| Formula | System | Method | Remark | Result |
|---|---|---|---|---|
| an adatom of Ru on free-standing monolayer h-BN | - | r²SCAN+rVV10 + SOC | the conduction band edge is a weakly bound state; such values missed their lab check | transition level below conduction band (+1/0) 4.54 eV; transition level below conduction band (0/-1) 1.11 eV |
| self-trapped holes (a peroxide at charge +2) in amorphous In-Ga-Zn oxide (In:Ga:Zn = 5:1:3) | on atoms within a few Å of an O site at the top of the valence band, originally bonded to Zn at 1.90 Å, Zn at 1.94 Å, Zn at 1.95 Å, In at 2.64 Å | HSE | a learned potential made the glass; not checked against measurements, and a related check on crystals missed; one site in one model | transition level below conduction band (+2/0) 1.09 eV; transition level above valence band (+2/0) 1.05 eV |
| V_O defect in amorphous Ga-Zn oxide, Ga/Zn = 2/1 | mean across sites | DD-PBE0 | a learned potential made the glass; not checked against measurements | transition level below conduction band (+2/0) 1.02 eV; transition level below conduction band (+2/0, after any downhill hop at each charge) 0.88 eV; transition level below conduction band (+2/0, with both charges kept at one site) 1.08 eV |
| self-trapped hole center in the peroxide configuration (q = +2) in amorphous In-Ga-Zn oxide (3:1:1 cation ratio) | averaged over sites at the valence band maximum | r²SCAN | a learned potential made the glass; not checked against measurements, and a related check on crystals missed | transition level below conduction band (+2/0) 1.20 eV; transition level above valence band (+2/0) -0.04 eV |
| an interstitial O2 molecule in amorphous In-Ga oxide (In:Ga = 2:1) | at a site beside a void where it rests at charge 0 as a triplet O2 molecule, with O bonded to In at 2.40 Å, and O bonded to In at 2.63 Å | HISS | a learned potential made the glass; not checked against measurements, and a related check on crystals missed; one site in one model | transition level below conduction band (0/-2) 1.25 eV; transition level below conduction band (0/-1) 1.96 eV; transition level below conduction band (-1/-2) 0.54 eV |
| F occupying the oxygen site in underdense a-InGaZnO4 (ρ = 4.75 g cm⁻³) | O site with Ga–O = 1.82 Å and In–O = 2.07, 2.17 Å before defect formation | HSE | a learned potential made the glass; not checked against measurements; one site in one model | transition level below conduction band (+1/-1) 0.07 eV |
| one Cl atom replacing one O atom in amorphous In-Ga oxide (In:Ga atomic ratio 1:5) | 3-fold O site, pre-defect bonds to Ga of 1.87/1.91/1.92 Å | HISS | a learned potential made the glass; not checked against measurements; one site in one model | transition level below conduction band (+1/-1) -0.61 eV |
| O interstitial in an amorphous Ga-Zn mixed oxide (Ga:Zn = 1:5 by moles of metal) | peroxo species when q = 0, r(O–Zn) = 2.03, 2.04, 2.06 Å and, for the partner atom, r(O′–Zn) = 1.93, 2.10 Å | HISS | a learned potential made the glass; not checked against measurements, and a related check on crystals missed; one site in one model | transition level below conduction band (0/-2) 1.32 eV; transition level above valence band (0/-2) 2.18 eV |